Simulation summary

Ga4Al2As3P3 (P3m1)
functional: B3LYP
theoretical band gap: 2.4 eV

ZrSnTe4 (Cmc21)
functional: rev-vdW-DF2
formation energy: -0.5 eV per atom